DFT results

## bare Cu(100), surface Cu atom (bonded to 8 Cu, and to 2 O of the adsorbate; 0.1 Å above the adsorbate-free surface's top heavy atom; one of 2 alike) beside reacted O3 (split into O (on Cu) and O2 (on Cu)), coverage 0.99 per nm²
RPBE ΔSCF on r²SCAN+rVV10 geometries results
remark: other products may be lower
core-level Cu 2p3/2 binding energy (from the Fermi level, calibrated to one measured line): 932.05 eV
core-level Cu 2p3/2 binding-energy shift (relative to the substrate's own line): -0.76 eV

## dissociative electron attachment to gas-phase InHBr yielding InBr⁻ + H
ωB97M-V//ωB97X-D3(BJ) results
remark: not checked against measurements
thermochemical threshold energy at 0 K: 0.31 eV

## the gas-phase reaction AsF3 + NH3 → AsF2(NH2) + HF
PBE0-D3(BJ) results
remark: not checked against measurements; the barrier from the reactants' complex may be much higher
activation enthalpy at 298 K (one step, from separated reactants): 44.0 kJ/mol
activation entropy at 298 K and 1 bar (one step, from separated reactants): -142 J/(mol K)

## clean TiN(100), reaction [C4H7O]* + MoCl5 → Cl* + [C4H7O]MoCl4* at a full inhibitor layer of butanal (bound by butanal → C4H7O* + ½ H2; 5.6 per nm²), 1.78 nm² supercell
rev-vdW-DF2//r²SCAN+rVV10 results
remark: not checked against measurements; the top may be a constrained point on the way into the layer
transition-state energy (relative to the separated reactants): 0.57 eV

## clean monoclinic ZrO2(-111) slab, C atom (bonded to 3 H and C; one of 4 alike) of intact adsorbed Hf(NEtMe)4, adsorbate coverage of 0.75 per nm²
r²SCAN+rVV10 results
bond length C-H: 1.09 Å
bond length C-C: 1.53 Å
height above the adsorbate-free surface's top heavy atom: 5.0 Å

## amorphous 3:1:1 indium-gallium-zinc oxide, O atom (bonded to 4 In; 3.67 Å from the defect) at an O vacancy holding one H (charge +1; as H on metal; the missing O was bonded to 2 In, 1 Ga and 1 Zn; nearest metals Ga at 1.9 Å, In at 2.4 Å, In at 2.5 Å, Zn at 2.6 Å and In at 3.4 Å)
LAK on r²SCAN geometries results
remark: such values missed their lab check; a learned potential made the glass
quadrupole coupling C_Q of ¹⁷O: -2.75 MHz

## 5-layer stack of WSe2 in AbA BcB CaC AbA CaC stacking, sites labeled bottom to top, uppercase for anions and lowercase for cations
HSE06 on r²SCAN+rVV10 geometries results
remark: not checked against measurements
calculated band gap: 1.6 eV

## hydroxylated m-HfO2(-111) with 2.3 terminal and 2.3 bridging OH groups per nm², reaction O-H* + O-HfCl3* → (O)2HfCl2* + HCl (later ligand exchange; following O-H* + HfCl4 → O-HfCl3* + HCl; the grafted Hf is bonded to two O and one OH of the surface), 1.31 nm² surface cell
HSE06-D3(BJ)//r²SCAN+rVV10 results
remark: not checked against measurements
reaction energy (to the separated products): 2.14 eV
reaction energy (to the adsorbed products, before desorption): 1.60 eV
desorption energy of the gaseous product: 0.54 eV

## gas-phase dissociative ionization e⁻ + HNsBu2 → CH3CH2CH(CH3)NH + CH3CHCH2CH3⁺ + 2 e⁻, parent molecule: di-sec-butylamine
B2GP-PLYP-D3(BJ)//ωB97X-D3(BJ) results
remark: this method's mean absolute error is over its lab check's limit
thermochemical threshold energy at 0 K: 10.52 eV

## pristine C54-TiSi2(001), reaction aniline → C6H6N* + H* (by C-H scission), 1.57 nm² supercell
rev-vdW-DF2//r²SCAN+rVV10 results
remark: not checked against measurements; the slab has a lower form
reaction energy (from the separated reactants to the adsorbed products): -1.30 eV

## gas-phase reaction Al(CH3)F2 → AlF2 + CH3
r²SCAN-D4//PBE0-D3(BJ) results
remark: not checked against measurements
reaction enthalpy at 298 K: 330.1 kJ/mol

## one Ir atom on free-standing monolayer 1H-WSe2 with two neighbouring empty Se columns
HSE06+rVV10 on r²SCAN+rVV10 geometries results
remark: the same calculation in r2SCAN+rVV10 missed its lab check; the top is a crossing of two electronic states
energy relative to the free atom (at the transition state for passing through): -6.15 eV
energy relative to an adatom on the pristine sheet (at the transition state for passing through): -3.64 eV